1. BiSc3(BO3)4 (space group R32), neutral B vacancy: r2SCAN+rVV10 change in net magnetic moment per vacancy 1 μB
2. Ba₃GeO₅ (space group I4/mcm), neutral vacancy on the O sublattice (V_O): r2SCAN meta-GGA change in net magnetic moment per vacancy 0.00 μB
3. CoSn(PO₄)₂ (space group P2₁/m), neutral vacancy on the O sublattice (V_O): r2SCAN+U change in net magnetic moment per vacancy 0.00 μB
4. Y₂CoAl₄Ge₂ (space group I4/mmm), neutral vacancy on the Co sublattice (V_Co): r2SCAN meta-GGA change in net magnetic moment per vacancy 0.00 μB
5. Hf3InN (space group Cmcm), neutral N vacancy: r2SCAN meta-GGA change in net magnetic moment per vacancy 0.00 μB
6. Hf4N3 (space group C2/m), neutral N vacancy: r2SCAN meta-GGA change in net magnetic moment per vacancy 0.00 μB
7. InAl₂N₃ (space group Cmc2₁), neutral vacancy on the Al sublattice (V_Al): r2SCAN meta-GGA change in net magnetic moment per vacancy 3 μB
8. double perovskite Sr₂CoTeO₆, neutral vacancy on the O sublattice (V_O): r2SCAN+U change in net magnetic moment per vacancy 0.00 μB